hexagonal La2O3 (P-3m1), Al on La's site next to a vacancy of O, in its lowest form at each charge | HSE06 (remark: not checked against measurements) | (+1/+2) double donor level above the valence band 3.78 eV | pressure coefficient of the (+2/+1) transition level relative to the valence band maximum -4 meV/GPa | d(EC − ET)/dp, +2/+1 level 10 meV/GPa
alpha-quartz SiO2 (P3221), Cr on Si's site, net spin 2 μB at charge 0 and 3 μB at charge -1 | HISS (remark: this method missed its lab check) | (−1/0) acceptor level above the valence band 5.00 eV | (−1/0) acceptor level below the conduction band 3.98 eV